First-principles data

Formula; Space group; Case; Method; Volume per atom [A^3/atom]
cubic perovskite BaMoO3; No. 221; (001)-plane biaxial strain: +3.6%; DFT-PBEsol; 14
Na3Ca3AsSb2; P-62m; -; rVV10; 28
In2BP3; No. 119; ε_[001] = -1.5%, uniaxial; PET-OMAD-S (machine-learned potential); 20
Zn6TiO8; No. 225; ε_[111] = -0.75%, uniaxial; rigid-ion Morse (force field); 10